Computed values

## ordered MgS$_{0.2}$Se$_{0.8}$ (Immm, no. 71), (0 1 0) surface, film 8.1 angstroms in thickness
r2SCAN results
CBM depth below vacuum: 2.95 eV

## Mo2SSe2Te (Cm), sheet, 3 layers
mTASK results
remark: doubtful
CBM depth below vacuum: 3.11 eV

## ZrSn4S2Se8 (Cm), sheet, 1 layer
r²SCAN-L results
CBM depth below vacuum: 5.50 eV

## In1 S1 Te1 (P2$_{1}$/c, no. 14), (0 0 1) surface, film 13.2 angstroms in thickness
HSE06 results
CBM depth below vacuum: 4.76 eV

## ordered Rb$_{0.5}$Li$_{0.5}$Cl (P4/nmm, no. 129), (1 0 0) surface, film 11.8 angstroms in thickness
r²SCAN+rVV10 results
CBM depth below vacuum: 1.03 eV

## Rb1 S1 Tl1 (P3m1, no. 156), (11-20) surface, film 8.6 angstroms in thickness
HSE06 results
CBM depth below vacuum: 1.56 eV

## CuF$_{3}$ (copper(III) fluoride), neutral vacant F site in a sheet, simulation box of 32 atoms
PBEsol results
remark: doubtful
CBM depth below vacuum: 8.63 eV

## Ga2 Ge2 O7 (P2$_{1}$/c, no. 14), (0 1 0) surface, film 9.7 angstroms in thickness
r²SCAN+D3(BJ)-ATM results
CBM depth below vacuum: 5.46 eV

## Br1 I2 La1 (P2$_{1}$/m, no. 11), (0 0 1) surface, film 15.0 angstroms in thickness
WC results
CBM depth below vacuum: 3.88 eV

## ordered MoS$_{0.6}$Se$_{1.4}$ (Cm, no. 8), atomically thin sheet, 1L
MS0 results
remark: doubtful
CBM depth below vacuum: 4.11 eV

## Bi1 K1 Se2 (R3m, no. 160), (11-20) surface, film 6.3 angstroms in thickness
HSE06 results
CBM depth below vacuum: 3.04 eV

## S6 Sn2 Zr1 (P-31m, no. 162), atomically thin sheet, 2 ML
HSE06+D3 results
CBM depth below vacuum: 5.66 eV

## K4BeP2 (R-3m), (11-20) surface, 8.3 Å film
r²SCAN+D3(BJ)-ATM results
CBM depth below vacuum: 2.11 eV

## As1 S2, neutral vacant S site (next to 1 S) in a sheet, simulation box of 30 atoms
vdW-DF-C09 results
CBM depth below vacuum: 3.83 eV

## Mg6 S5 Se1 (C2/m, no. 12), (0 1 0) surface, film 11.1 angstroms in thickness
WC results
CBM depth below vacuum: 3.35 eV

## Al2MoO6 (P42/mnm), (001) surface, 4.3 Å film
WC results
CBM depth below vacuum: 3.98 eV

## In3P2As (C2), (100) surface, 12.6 Å film
r2SCAN results
CBM depth below vacuum: 4.03 eV

## diaspore-type HGaO$_{2}$, (0 1 0) surface, film 4.5 angstroms in thickness
HSE06 results
CBM depth below vacuum: 5.00 eV

## F4 In2 Pb1, neutral vacant Pb site in a sheet, simulation box of 28 atoms
HSE06 results
remark: doubtful
CBM depth below vacuum: 4.99 eV

## Ga4TeSeS2 (Pm), sheet, 3 layers
r²SCAN+D3(BJ) results
remark: doubtful
CBM depth below vacuum: 3.65 eV

## I6 Mg1 Pb2 (C2/m, no. 12), atomically thin sheet, 1L
r²SCAN+D3(BJ) results
CBM depth below vacuum: 3.32 eV

## Ag1 La1 Se3 Sr1 (P2$_{1}$/m, no. 11), (1 0 0) surface, film 7.6 angstroms in thickness
LDA results
CBM depth below vacuum: 3.97 eV

## Ba2 I1 P1 (R-3m, no. 166), (11-20) surface, film 7.0 angstroms in thickness
r2SCAN results
CBM depth below vacuum: 1.93 eV

## Cd1 Mg1 Te3 Zn1, thin film exposing the (010) face, ca. 9 Å thick, in the ordered crystal's own setting
vdW-DF-C09 results
CBM depth below vacuum: 3.33 eV